Calculated properties

1. hydrogen-passivated Si₀.₅Ge₀.₅(100)-2×1 surface (one H on each dimer atom), surface Si atom (bonded to Si and 2 Ge, and to Si of the adsorbate; 0.1 Å below the adsorbate-free surface's top heavy atom) beside the adsorbed product of the step Si-H* + SiCl4 → Si-SiCl3* + HCl, at a coverage of 0.82/nm²: r2SCAN+rVV10 (remark: one random arrangement of the alloy; the product may have lower forms) length of the Si–Si bond 2.37 Å, shortest Si-Ge bond distance 2.40 Å, longest Si–Ge bond length 2.45 Å, length of the Si–Si bond to the adsorbate 2.32 Å
2. 4H-SiC (P6₃mc, no. 186), carbon-scandium pair (Cᵢ–Sc_Si), quasi-cubic (k) Si site, total magnetic moment 1 μB for q = 0 and 0 μB for q = -1, metastable configuration for q = -1: HSE (remark: such values missed their lab check) full width at half maximum of the emission band at 0 K for hole capture at charge -1 0.46 eV
3. reaction Ru(EtCp)2* → Ru(EtCp)* + (EtCp)* on Al-terminated RuAl(100) precovered with 2.5 CH3 per nm², slab area 1.61 × 10⁻¹⁴ cm² per cell: harmonic transition-state theory on optB88-vdW//rev-vdW-DF2 (remark: the same calculation in rev-vdW-DF2 missed its lab check on clean surfaces' barriers; the saddle has no imaginary mode on a rigid slab; DFT didn't follow the whole path; may be too fast, as any rise to the separated fragments isn't counted) log10(k_1/s⁻¹), forward step, T = 200 °C -10.6, log10(k_1/s⁻¹), forward step, T = 300 °C -6.7, log10(k_1/s⁻¹), forward step, T = 400 °C -3.9, log₁₀ of the reaction probability per gas-surface collision at 300 °C, without blocking by the layer -13.7
4. hydroxylated monoclinic ZrO2(001), with 7.5 bridging OH per nm², Hf atom (in C6H17HfN2O; bonded to 2 N and O, and to 3 O of the surface) of the adsorbed product of the step O-Hf(NEtMe)3* + H2O → O-Hf(NEtMe)2(OH)* + HNEtMe (earlier: Hf(NEtMe)4 binds at O-H and loses NEtMe as HNEtMe), coverage 0.93 per nm²: HSE06 ΔSCF on r2SCAN+rVV10 geometries (remark: not checked against measurements; the product may have lower forms; less sure for a transition metal in a compound) Hf 4f7/2 XPS chemical shift vs. Hf bonded to 4 N in TEMAHf vapor 0.57 eV
5. alpha-Al₂O₃ (R3̄c, no. 167), yttrium-lanthanum pair (Y_Al–La_Al), charge +2, spin 1, about C1 symmetry, nucleus: La with 10 O at 2.14 to 2.97 Å, part of the defect, 4.21 Å from the atom with the most spin: DD-PBE0 on HSE06 geometries (remark: the isotropic part lacks core polarization) isotropic HFCC for lanthanum-139 84.4 MHz, axial component T of the ¹³⁹La A-tensor (A∥ = a_iso + 2T) 22.4 MHz
6. AlCl₃ on θ-CuAl₂(001), Al-terminated, precovered with hfac at 2.2 nm⁻², 1.83 nm² cell, hfac: hexafluoroacetylacetonate: RPBE//rev-vdW-DF2 (remark: the same calculation in rev-vdW-DF2 missed its lab check on clean surfaces; the layer rearranges into a lower form than its reference; the search may have missed a lower arrangement of the layer) adsorbate binding energy (negative = attractive) 0.36 eV
7. atomic H adsorbed on Si-terminated tetragonal WSi2(112) precovered with 7.2 O per nm², 1.24 nm² cell: rev-vdW-DF2 (remark: this method missed its lab check on clean surfaces; the surface itself rearranges; the layer rearranges into a lower form than its reference; the search may have missed a lower arrangement of the layer; may include a further rebuilding of the surface) formation energy relative to H₂(g) -0.48 eV, change in adsorption energy relative to the clean surface (positive = weaker binding) 0.09 eV
8. the reaction Mo(CH2CHCH2)Cp(CO)2* + O* → Mo(cyclo[CCHCHCHCH])(CH2CHCH2)(CO)2* + OH* on Mo(110) precovered with 9.1 O per nm², 1.75 nm² cell: harmonic transition-state theory on RPBE//rev-vdW-DF2 (remark: may be too fast, as any rise to the separated fragments isn't counted) log10 of the forward rate constant in s⁻¹ at 200 °C, per site at unit coverages -12.0, log10 of the forward rate constant in s⁻¹ at 300 °C, per site at unit coverages -7.9, log10 of the forward rate constant in s⁻¹ at 400 °C, per site at unit coverages -5.0
9. rhombohedral perovskite LaAlO₃, nickel-for-aluminum substitution (Ni_Al), energetically preferred configuration in each charge state: r²SCAN (remark: rough, as the host's stress is far from linear; the supercell may bias an open shell's anisotropy; not checked against measurements) slope of defect formation energy vs. (001) biaxial tensile strain, charge state -1, Fermi level at VBM -150 meV/%, linear coefficient of E_f(ε) for uniaxial stress in the [100] direction, ε > 0 in tension, charge state -1, ε_F at the VBM -34 meV/%
10. NH₂/OH/NH-terminated a-Si₂N₂O (1.7, 3.4 and 3.4 groups/nm², respectively), etch step (*NH)2(*O)Si(OH) + HF(g) + NH3(g) → (*NH)2SiF(OH) + *OH + NH3(g) (HF breaking the Si-O back bond, with NH3 as the proton's relay), Si site with initial bond lengths Si-O 1.62, 1.66 Å and Si-N 1.70, 1.73 Å, breaking the 1.66 Å bond, 1.18 nm² cell: transition-state theory on rev-vdW-DF2//r2SCAN+rVV10 (remark: r2SCAN+rVV10 missed its lab check on barriers; a higher saddle may lie on the way; a proton is already shared or passed in the adsorbed state; its edge-sharing tetrahedra may be unusually reactive; one patch of a glass that a learned potential made; one site of one small amorphous model; the surface is metastable, as it has a lower form) log₁₀[k(25 °C)/s⁻¹] for reaction from the adsorbed complex -12.1, log₁₀[k(250 °C)/s⁻¹] for reaction from the adsorbed complex -1.5, log₁₀[k(600 °C)/s⁻¹] for reaction from the adsorbed complex 4.1
11. HfZrO₄ (Pc, no. 7), hydrogen-fluorine pair (Hᵢ–F_O), O position, neighbour shell 1 Hf + 2 Zr averaging 2.11 Å, spin moment 0 μB at q = 0, 1 μB at q = -1: r²SCAN (remark: one charge is never the lowest (negative U); this method missed its lab check) acceptor level (0/−1) above E_v 4.33 eV, acceptor level (0/−1) below E_c 0.13 eV
12. amorphous InGaZnO4 with 6.9 OH per nm², band of the antisymmetric C-H stretch of CH3 bonded to C (6 modes per cell) at the reacting site after the step O-H* + Si(OEt)4 → O-Si(OEt)3* + EtOH, 1.2 nm² cell: r2SCAN+rVV10 (remark: not checked against measurements; one small patch, and a learned potential made the glass; the product may have lower forms) IR intensity per cell with the field normal to the surface 42 km/mol